compound, space group, system, method, remark, result
amorphous InGaZnO4, -, "In atom (bonded to 6 O; to 5 O without the defect; 2.53 Å from the defect) at interstitial H (charge +1; as a hydroxyl; nearest metals Zn at 2.3 Å, In at 2.5 Å, Zn at 2.6 Å, Ga at 2.6 Å and Zn at 2.8 Å)", HSE06 on r²SCAN geometries, "such values missed their lab check, which had only other elements; a learned potential made the glass", indium-115 quadrupolar coupling C_Q -232 MHz
gas-phase dissociation InCl2(NEt2) → InCl2 + NEt2, -, -, PBE0-D3(BJ)//ωB97X-D3(BJ), not checked against measurements, bond dissociation energy D_0 2.21 eV
clean Ir(111), -, "reaction N2H4 → NH2* + NH2* (dissociative adsorption), 1.02 nm² simulation cell", rev-vdW-DF2//r²SCAN+rVV10, r2SCAN+rVV10 missed its lab check on barriers, activation barrier relative to the adsorbed state 0.25 eV; apparent activation energy (TS relative to the separated reactants) -1.34 eV; reverse barrier 0.35 eV
amorphous In-Ga-Zn oxide (In:Ga:Zn = 1:3:2), -, "Ga atom (with a share of the trapped electrons; neighbours O at 1.85, 1.91 and 1.99 Å; nearest metal Zn at 2.33 Å; 3.67 Å from the defect) at interstitial H (charge -1; as a hydroxyl; nearest metals Ga at 2.5 Å, Zn at 2.5 Å, Ga at 2.6 Å, In at 3.0 Å and Zn at 3.4 Å)", DFT (r2SCAN), "such values missed their lab check; a learned potential made the glass; metals trap two of the electrons, and in HSE06 such forms are almost never as stable as charge +1", ⁷¹Ga quadrupole coupling C_Q (eQV_zz/h) -29.8 MHz; η (EFG) 0.71
H interstitial in amorphous In-Ga-Zn-O (In:Ga:Zn = 1:4:1), -, "q = -1, O–H configuration, O bonds to In/Ga/In of 2.08/2.13/2.36 Å, second-shortest H–O distance 2.16 Å", DFT (r2SCAN), a learned potential made the glass; this method's wavenumbers just missed their lab check, ν_O-H (harmonic) 3722 cm-1; O–H distance 0.965 Å; QB(H) 0.59 e
wurtzite-phase Al0.75Sc0.25N (0001) layer between two grounded N-terminated ZrN (111) contacts, -, "monodomain ordered-alloy slab of 8 cation planes, minority cations forming zigzag chains, NaCl-structure ZrN strained to be commensurate with the slab", TASK on r²SCAN+rVV10 geometries, the same calculation in r2SCAN+rVV10 missed its lab check; an electrode reconstructed; an interface reacted; includes any change in the interface's bonding, electron barrier with polarization pointing away from the electrode minus that with it pointing toward the electrode 0.60 eV
"tetragonal (P42/nmc) HfO2 with La on 12.5% of the cation sites, Ti on 6.25% of the cation sites and compensating vacancies on 3.12% of the O sites", -, "stress-free, one quasi-random Hf26La4Ti2O62 cell", hybrid DFT (HSE06), "not checked against measurements; the tetragonal cell is distorted, and is tetragonal only on average", "smallest pseudocubic lattice constant 5.155 Å; pseudocubic lattice parameter bpc, with apc ≤ bpc ≤ cpc 5.157 Å; longest pseudocubic lattice constant 5.184 Å"
reaction Si2* → 2 Si* on Al-terminated γ-TiAl(110), -, -, harmonic transition-state theory on optB88-vdW//rev-vdW-DF2, the same calculation in rev-vdW-DF2 missed its lab check on barriers; the saddle has no imaginary mode on a rigid slab, "log10 of the forward rate coefficient in s⁻¹ at 200 °C 7.7; log10 of the forward rate coefficient in s⁻¹ at 300 °C 8.7; log10 of the forward rate coefficient in s⁻¹ at 400 °C 9.4; log₁₀(k_−1/s⁻¹), reverse step, per site with θ = 1 for each reacting adsorbate, T = 300 °C 12.2"
"Ge-terminated Si(001)-(2×1), clean apart from the reaction site, with Ge as the top atomic layer", -, "reaction H* + H* → H2(g) (recombinative desorption) at the two atoms of one dimer (Ge-H and Ge-H), 2.36 nm² simulation cell", HSE06-D3(BJ)//r²SCAN+rVV10, r2SCAN+rVV10 missed its lab check on barriers; a higher saddle may lie on the way; other bonds change too; the surface rearranged as it relaxed, "activation energy 2.02 eV; Ea,rev (from adsorbed products) 0.88 eV"
"(111)-oriented CoSi2 with a bare surface ending in the atomic planes Si, Co, Si", -, "N atom (bonded to N, and to Co of the surface) of intact adsorbed N2, θ = 0.91 nm⁻²", r²SCAN ΔSCF on r²SCAN+rVV10 geometries, "its lab check passed, but had no case like this", "binding energy of the N 1s photoemission line (zero at the Fermi level, calibrated using one measured line) 400.47 eV"
clean InP(110) slab, -, "reaction AsH3(g) → AsH2* + H* (dissociative adsorption; AsH2 goes to the In atom and H to the P atom) at two bonded surface atoms (bare In and bare P), computational cell spanning 1.47 nm^2", HSE06-D3(BJ)//r²SCAN+rVV10, "its k-points omit Γ, so the gap may be too wide", "computed electronic gap of the thin slab model with its surface states prior to the reaction step 2.37 eV; slab HOMO energy vs. vacuum before reaction -5.83 eV; pre-reaction slab LUMO (vs. vacuum) -3.46 eV; computed gap between the highest occupied and lowest unoccupied levels of the thin slab at the transition state (surface states included) 2.43 eV; computed final-state thin-slab band gap (products adsorbed, surface states included) 2.42 eV"
amorphous Al2O3 surface bearing 7.2 OH groups per nm², -, "H2 adsorbed on a full inhibitor layer of isopropanol (bound by iPrOH + OH* → C3H7O* + H2O; 3.6 per nm²), 10 Pa gas pressure, 1.11 nm² cell", transition-state theory on HSE06-D3(BJ)//r²SCAN+rVV10, r2SCAN+rVV10 missed its lab check on layers' densities and losses; one patch of a glass that a learned potential made; the slab has a lower form, "log10(equilibrium coverage) of the molecularly adsorbed species at 250 °C, as a fraction of sites and with reactions neglected -8.8"
Pb (metallic lead), "Fm-3m, #225", structure optimized with r2SCAN, HSE06 + Boltzmann transport with a constant mean free path, not checked against measurements, "transverse orbital magnetoresistance ratio averaged over three axes for field times mean free path of 100 T nm 0.29 %; transverse orbital magnetoresistance ratio averaged over three axes for field times mean free path of 1000 T nm 16 %; longitudinal orbital MR (three-axis average, field × mean free path = 100 T nm) 0.17 %; longitudinal orbital MR (three-axis average, field × mean free path = 1000 T nm) 11 %"
gas-phase dissociative electron attachment e⁻ + Ta(NtBu)Br2 → Ta(NtBu)Br⁻ + Br, -, -, B2GP-PLYP-D3(BJ)//ωB97X-D3(BJ), "not checked against measurements; includes a large, rough spin-orbit shift", minimum energy thermochemically required for the reaction at 0 K 3.01 eV
gas-phase reaction Nb2I10 → 2 NbI5, -, -, ωB97M(2)//PBE0-D3(BJ), not checked against measurements, reaction enthalpy for dissociation at 298 K 86.0 kJ/mol
SiO2 on Si0.5Ge0.5(001) pseudomorphic to Si, -, "Si dangling bond (backed by two Si and one Ge, a model of the Pb1 centre) near the interface, d_int = 1.0 Å (in Si0.5Ge0.5, from interface #1)", HISS, one site in one model; one charge is only metastable; the same calculation in HSE06 failed its lab check on Si and SiC, thermodynamic charge transition level ε(+1/0) referenced to the Si0.5Ge0.5 valence band maximum -0.29 eV